| compound | symmetry | system | theory | result | experiment |
|---|---|---|---|---|---|
| Mn2As (dimanganese arsenide) | F-43m, #216 | (1 1 0) slab, 9.7 Å film | SevenNet-l3i5 (machine-learned potential) | surface energy 1.90 J/m2 | - |
| AgGaO2 | Pna21 | - | DD-r2SCANH | computed widest gap near the Fermi level 2.522 eV; computed gap between filled and empty levels 2.522 eV | band gap 2.18 eV (β, cristobalite structure) |
| alpha-PbO2 | Pbcn | (010) surface, 11.9 Å film | r2SCAN+rVV10 | surface energy 1.26 J/m2 | - |
| Zn2RbBO3Br2 | R32, #155 | Cl(Br), 1 in 8 | r²SCAN | lattice constant a 4.984 Å; lattice constant c 29.20 Å; mean distance from the doped site to its nearest neighbour 2.272 Å; change in volume per atom -0.970 % | - |
| GdPtSi | - | (110) film, about 7 Å thick | PBEsol | density of states within about 0.2 eV of the Fermi level 0.767 states/eV per atom; spin polarisation near the Fermi level -4.21 %; largest spin moment on one atom 6.995 μB | - |
| NiBa3O4 | R-3c, #167 | Ge(Ni), 1 in 4 | HSE06 | computed widest gap near the Fermi level 2.800 eV; computed gap between filled and empty levels 2.800 eV; net spin moment of the cell 6 μB; largest spin moment on one atom 1.530 μB | - |
| Ru7Ni | P-6m2, #187 | - | MACE-MPA-0 (machine-learned potential) | volume 13.5 Å³/atom | - |
| LaCN2F | P2_1/m, #11 | (1 1 0) slab, 12.6 Å film | HSE06 | computed band gap 4.16 eV | - |